Simulation summary

With LAK, we obtain for luzonite-type InGa3P4 (remark: doubtful: it includes the strain energy of another functional's geometry) a ΔH_mix relative to InP (F-43m) and GaP (F-43m) of 28.37 meV atom⁻¹. With LDA, we obtain for CuAu-ordered InGaP2 (remark: doubtful: it includes the strain energy of another functional's geometry) a ΔH_mix relative to InP (F-43m) and GaP (F-43m) of 24.21 meV atom⁻¹.